Computed values

Formula, Space group, Case, Method, Remark, Result
amorphous Si₃N₄ with surface NH₂ (4.3 nm⁻²) and NH (4.3 nm⁻²), -, "band of the antisymmetric N-H stretch of NH2 bonded to Si (the lower in wavenumber of 2 such; one mode per cell) at the reacting site before the step N-H* + HfCl4 → N-HfCl3* + HCl, simulation cell of 1.2 nm²", rev-vdW-DF2, "such values missed their lab check in r2SCAN+rVV10; one small patch, and a learned potential made the glass", ν̃_harm 3451 1/cm
zinc-blende InP, F-43m, "Be on In's site next to O on P's site, charge +2, Cs symmetry, local vibrational mode: the 5th highest of 8 found about its light atoms", r²SCAN, -, ν_harm 365 1/cm; harmonic vibrational frequency with ¹⁸O substituted for ¹⁶O at the defect O atom 365 1/cm
hydroxylated α-Al₂O₃(11̄02) surface with 4.1 terminal and 4.1 bridging OH groups per nm², -, "gain peak (mostly the O-H stretch of weakly hydrogen-bonded OH bonded to Al) in the infrared difference spectrum (after less before, reacting groups only, field normal to the surface, 20 cm-1 line width) of the step O-H* + HfCl4 → O-HfCl3* + HCl, simulation cell of 1.2 nm²", r2SCAN+rVV10, such values missed their lab check in r2SCAN+rVV10; the product may have lower forms, ν̃_harm 3833 1/cm
α-cristobalite SiO₂(101) surface with 4.9 single silanol groups per nm², -, "band of the Si-O stretch of OH bonded to Si (mixed with the motion of the slab's own bonds; bend of OH bonded to Si; 2 modes per cell) at the reacting site before the step O-SiMe3* + ZnEt2 → O-ZnEt* + SiMe3Et (earlier: SiMe3(NMe2) binds at O-H and loses NMe2 as HNMe2), simulation cell of 1.6 nm²", r2SCAN+rVV10, such values missed their lab check in r2SCAN+rVV10, intensity-weighted ⟨ν̃_harm⟩ 971 1/cm; harmonic frequency of the deuterated isotopologue (D replacing H) 939 1/cm
pristine Ir(111) slab, -, "band of the in-plane vibration of H bonded to three Ir (the 2nd highest in wavenumber of 3 such; one mode per cell) at the reacting site after the step SiH3* → SiH2* + H* (earlier: SiH4 dissociates at its bond to H), simulation cell of 1.0 nm²", rev-vdW-DF2, "such values missed their lab check in r2SCAN+rVV10; one H had left the Si atom beforehand, which the equation doesn't show; the product may have lower forms", ν̃_harm 416 1/cm
OH-terminated amorphous InGaZnO₄ (6.9 OH nm⁻²), -, "band of the O-H stretch of OH bonded to Ga (one mode per cell) at the reacting site before the step O-ZrCl3* + H2O → O-ZrCl2(OH)* + HCl (earlier: ZrCl4 binds at O-H and loses Cl as HCl), simulation cell of 1.2 nm²", r2SCAN+rVV10, "such values missed their lab check in r2SCAN+rVV10; one small patch, and a learned potential made the glass; other bonds also changed, which the equation doesn't show", ν̃_harm 3798 1/cm; ν_anh (Morse estimate) 3612 1/cm; harmonic frequency of the deuterated isotopologue (D replacing H) 2765 1/cm
4H-carborundum, -, "magnesium dopant on a silicon site paired with a boron dopant on a silicon site, 4H polytype, charge -2, C1 symmetry, local vibrational mode: the 2nd highest of 3, in a phonon gap", PBEsol at r2SCAN's lattice, "its lab check passed, but had no case like this", ν_harm 687 1/cm
α-quartz GeO2, P3121, "Si on Ge's site next to Y on Ge's site, charge -1, C1 symmetry, local vibrational mode: the 3rd highest of 7, in a phonon gap", HSE06 at r2SCAN's lattice, "its lab check passed, but had no case like this; the structure may be metastable in r2SCAN", ν_harm 668 1/cm
cubic Sc2O3, Ia-3, "interstitial H next to interstitial H, charge 0, C1 symmetry, local vibrational mode: the highest of 4, mainly a stretch of H-H", PBEsol at r2SCAN's lattice, the structure may be metastable in r2SCAN, ν_harm 3969 1/cm
"hexagonal-phase La₂O₃(0001), bare", -, "band of the antisymmetric C-H stretch of CH3 bonded to Si (the higher in wavenumber of 2 such; one mode per cell) at the reacting site after the step SiMe3(NMe2) → SiMe3* + NMe2*, simulation cell of 1.2 nm²", rev-vdW-DF2, such values missed their lab check in r2SCAN+rVV10; the product may have lower forms, ν̃_harm 3038 1/cm
bromellite (beryllium monoxide), -, "hydrogen interstitial paired with a vacant oxygen site, charge -3, C1 symmetry, local vibrational mode: the 3rd highest of 3, a bend or wag of H across its bonds to Be and Be", RPBE at r2SCAN's lattice, -, "ω_harm (104-site cell, 1 k-point) 1174 1/cm"
pristine Mo(110) slab, -, "band of the antisymmetric C-H stretch of CH3 bonded to C (4 modes per cell) at the reacting site after the step Ru(dmbd)(CO)3 → Ru(dmbd)(CO)2* + CO* (dmbd = 2,3-dimethylbutadiene), simulation cell of 1.1 nm²", rev-vdW-DF2, such values missed their lab check in r2SCAN+rVV10; the product may have lower forms, intensity-weighted ⟨ν̃_harm⟩ 2977 1/cm